First-principles data

| Formula | Symmetry | Method | Remark | Result |
|---|---|---|---|---|
| tetragonal Cu₂Ir₁₂Ta₁₃ | I4/mmm | r2SCAN meta-GGA | with spin-orbit coupling | energy relative to competing phases 44 meV atom⁻¹ |
| orthorhombic N₅NbSrZr₂ | Pnma | r2SCAN meta-GGA | - | energy relative to competing phases -31 meV atom⁻¹; cohesive energy (E_coh) 6.40 eV/atom |